DFT results

HSE06 predicts that hydrogen interstitial near the interface between monoclinic ZrO₂(001) and amorphous SiO₂ (0.4 Å from interface 1 in a-SiO₂, bonded to 1 O for q = +1 and to 2 Zr for q = -1) (remark: one site in one model; a metastable level; the H stays a proton, with its electrons on the stack's own atoms; its depth differs with its charge; this method missed its lab check) has a transition level above valence band of monoclinic ZrO2 (0/-1) of 3.48 eV, a transition level below conduction band of monoclinic ZrO2 (0/-1) of 1.73 eV, a transition level above valence band of amorphous SiO2 (0/-1) of 4.02 eV and a transition level below conduction band of amorphous SiO2 (0/-1) of 3.46 eV.